Simulation summary

At the r2SCAN level, tetragonal ZnLiCsF$_{4}$ (P4/mmm) (at a pressure of 6 GPa) shows a volume strain ε$_{V}$ of -11.15 %.

According to PBEsol, tetragonal TiZrBa$_{2}$O$_{6}$ (P4/mmm) (at a pressure of 2 GPa) has a volume strain ε$_{V}$ of -1.140 %.

At the r2SCAN+D3(BJ) level, ordered AlTe0.25Se0.25S0.5 (P3m1, no. 156) (under an applied pressure of 3 GPa) shows a volume strain ε$_{V}$ of -7.542 %.

At the PBEsol level, tetragonal ZrFe$_{2}$SrO$_{6}$ (P4/mmm) (at a pressure of 8 GPa) shows a volume strain ε$_{V}$ of -4.257 %.

According to PBE, tetragonal Ru$_{2}$NbTa (I4/mmm) (at a pressure of 5 GPa) has a volume strain ε$_{V}$ of -1.939 %.

At the PBE level, tetragonal MnCuRbN$_{2}$ (P$\bar{4}$m2) (at a pressure of 6 GPa) shows a volume strain ε$_{V}$ of -7.608 %.

At the PBEsol level, trigonal Cu$_{2}$Ni$_{4}$PtCo (P3m1) (at a pressure of 5 GPa) shows a volume strain ε$_{V}$ of -2.199 %.

According to r2SCAN+D3(BJ), trigonal Bi$_{3}$Sb$_{3}$Se$_{4}$S$_{2}$ (P3m1) (at a pressure of 3 GPa) has a volume strain ε$_{V}$ of -6.617 %.

At the PBEsol level, tetragonal Mg$_{2}$GeSiN$_{4}$ (I$\bar{4}$) (at a pressure of 5 GPa) shows a volume strain ε$_{V}$ of -2.807 %.

According to PBEsol, rhombohedral Ga$_{2}$In$_{3}$P$_{3}$As$_{2}$ (R3m) (at a pressure of 3 GPa) has a volume strain ε$_{V}$ of -4.019 %.

At the r2SCAN level, matlockite (PbFCl) (P4/nmm) (at 2 GPa) shows a volume strain ε$_{V}$ of -3.213 %.

At the PBE level, trigonal GaIn$_{2}$ScN$_{4}$ (P3m1) (at a pressure of 5 GPa) shows a volume strain ε$_{V}$ of -3.409 %.

At the PBEsol level, Ta2NbVC3 (R3m) (at 10 GPa) shows a volume strain ε$_{V}$ of -3.369 %.

According to PBEsol, 4H-SiC (P6$_{3}$mc) (at a pressure of 2.5 GPa) has a volume strain ε$_{V}$ of -1.097 %.

According to PBEsol, paraelectric NbLiO$_{3}$ (at a pressure of 9 GPa) has a volume strain ε$_{V}$ of -5.064 %.

According to PBE, Ti2CS (P63/mmc) (at 4 GPa) has a volume strain ε$_{V}$ of -2.119 %.

At the PBE+D3(BJ) level, tetragonal WS$_{3}$ (P4/nmm) (at a pressure of 6 GPa) shows a volume strain ε$_{V}$ of -16.38 %.

At the PBE level, tetragonal Bi$_{4}$MoFeCa$_{2}$ (P$\bar{4}$m2) (at a pressure of 6 GPa) shows a volume strain ε$_{V}$ of -9.752 %.

According to PBE, hexagonal In$_{2}$CdGeO$_{6}$ (P$\bar{6}$m2) (at a pressure of 4 GPa) has a volume strain ε$_{V}$ of -3.688 %.

According to PBEsol, tetragonal Sn$_{2}$FeNiSm (I$\bar{4}$m2) (at a pressure of 2 GPa) has a volume strain ε$_{V}$ of -2.233 %.

According to PBEsol, layered perovskite Ti$_{3}$La$_{2}$Li$_{2}$O$_{10}$ (at a pressure of 8 GPa) has a volume strain ε$_{V}$ of -6.465 %.

At the LDA level, trigonal TiVHfO$_{6}$ (P3m1) (at a pressure of 10 GPa) shows a volume strain ε$_{V}$ of -3.195 %.

According to PBEsol, Ga2AlP2As (P3m1) (at 2 GPa) has a volume strain ε$_{V}$ of -2.338 %.

According to r2SCAN, rhombohedral BiTlSe$_{2}$ (R$\bar{3}$m) (at a pressure of 3 GPa) has a volume strain ε$_{V}$ of -6.262 %.